Computed values

Within PET-OMat-S (machine-learned potential), Br10CoY6(001) surface in P-1 (8.4 Å thick layer) is found to have a surface energy of 0.05 J/m^2.
Al-site Ga (Ga_Al) (13-fold site) in φ-Al10Mn3 (on 1 of 20 sublattice sites) was studied in HSE06, where its mean density of states in a window of roughly ±0.4 eV centred on E_F equals 0.347 states/eV per atom, its spin polarization near the Fermi level equals -1.97 %, its M_tot per cell equals 18.72 Bohr magnetons and its highest spin magnetic moment among all atomic sites equals 3.530 Bohr magnetons.
Ba-site Sr (Sr_Ba) in Au2BaO2 in Fddd (on 1 of 6 sublattice sites) was studied in HSE06, where its substitution energy E_sub equals 0.22 eV.
Al-site Fe (Fe_Al) (site 1 of 2) in Al3Ru5Ti2 in P-1 (on 1 of 9 sublattice sites) was studied in r2SCAN, where its mean density of states in a window of roughly ±0.4 eV centred on E_F equals 0.555 states/eV per atom, its spin polarization near the Fermi level equals 1.28 %, its M_tot per cell equals 3.307 Bohr magnetons and its highest spin magnetic moment among all atomic sites equals 3.054 Bohr magnetons.
Fe-site Mo (Mo_Fe) in L12 FeNi3 (25% Mo-doped) was studied in r2SCAN, where its mean density of states in a window of roughly ±0.4 eV centred on E_F equals 0.650 states/eV per atom, its spin polarization near the Fermi level equals -34.20 %, its M_tot per cell equals 15.11 Bohr magnetons and its highest spin magnetic moment among all atomic sites equals 3.400 Bohr magnetons.
Within TM, a neutral vacant Ta site (Va_Ta) in Nb2Si2Ta in P4/mbm (30-site supercell) is found to have a mean density of states in a window of roughly ±0.4 eV centred on E_F of 0.450 states/eV per atom.
Within r2SCAN, a neutral vacant Ca site (Va_Ca) (site 3 of 3) in BiCa4NSe in Cmcm (28-site supercell) is found to have a mean outward NN displacement Δr around the defect of 0.087 Å and a maximum atomic displacement in the host lattice of 0.366 Å.
Within r2SCAN+SOC, Ti-site Ag (Ag_Ti) (7-fold site) in B4Ti3 in C2/m (on 1 of 15 sublattice sites) (remark: doubtful: it includes the strain energy of another functional's geometry) is found to have a substitution energy E_sub of 3.63 eV.
Within PBEsol, AlN2SiTi4(11-20) surface in P-6m2 (4.4 Å thick layer) is found to have a WF of 3.45 eV.
Ba5S6Sn(010) surface in C2/m (19.9 Å thick layer) was studied in HSE06, where its E_vac − E_VBM equals 3.39 eV.
Ge-site Ga (Ga_Ge) in chalcopyrite As2CdGe in I-42d (on 1 of 8 sublattice sites) was studied in PBEsol, where its substitution energy E_sub equals -0.04 eV.
AsSi2Sr5 in Fmmm was studied in r2SCAN, where its a-axis length equals 11.50 Å, its b-axis length equals 11.51 Å and its c equals 15.31 Å.
Within r2SCAN, Se-site Sb (Sb_Se) (3-fold site) in Bi2O10Se3 in C2/c (on 1 of 6 sublattice sites) is found to have a M_tot per cell of 1 Bohr magnetons and a highest spin magnetic moment among all atomic sites of 0.154 Bohr magnetons.
N substituting for S (site 3 of 3) in CdZn3S3Te in Cm (1 in 12) was studied in PBEsol, where its substitution energy E_sub equals 2.38 eV.
Sc-site Ti (Ti_Sc) in S2Sc2Se in Immm (on 1 of 18 sublattice sites) was studied in PBE0, where its M_tot per cell equals 1 Bohr magnetons and its highest spin magnetic moment among all atomic sites equals 0.866 Bohr magnetons.
The (010) surface of BaPtZn3 in Cmc21 (12.0 Å film) was studied in r2SCAN+D3(BJ)-ATM, where its surface energy equals 0.75 J/m^2.
Ni3PtV6 in Amm2 was studied in r2SCAN, where its ΔH_f equals -0.24 eV/atom.
AlMoTiW in F-43m was studied in EAM (force field) (remark: without LO-TO splitting), where its highest Γ-point phonon frequency equals 282 cm⁻¹.
Within r2SCAN+D3(BJ), a sheet of Ta2Te3 in C2/m (1L nanosheet) is found to have a cleavage energy E_cl of 0.44 J/m^2.
AlCu2Mn Heusler alloy(110) surface in Fm-3m (8.3 Å thick layer) was studied in optB86b-vdW (remark: doubtful), where its spin polarization near the Fermi level equals -20.98 %.
Within SOGGA, Sc substituting for Au in Au in Im-3m (1 in 32) (remark: doubtful) is found to have a substitution energy E_sub of -2.38 eV.
Within PBEsol, Ga-site Sn (Sn_Ga) in GaSi3Sr4 in Pmm2 (on 1 of 4 sublattice sites) (remark: doubtful: the average over energy may be far from the value at the Fermi level itself, and can even change the other way) is found to have a mean density of states in a window of roughly ±0.4 eV centred on E_F of 0.425 states/eV per atom.
Within MACE-MPA-0 (machine-learned potential), Cu-site Pd (Pd_Cu) in Co2Cu3Ti3 in P-62m (on 1 of 9 sublattice sites) is found to have a substitution energy E_sub of -0.82 eV.
Neutral C in an interstitial position (C_i) in Ca3HfPd4 in P4/mmm (32-site supercell) was studied in OFR2, where its mean density of states in a window of roughly ±0.4 eV centred on E_F equals 0.472 states/eV per atom.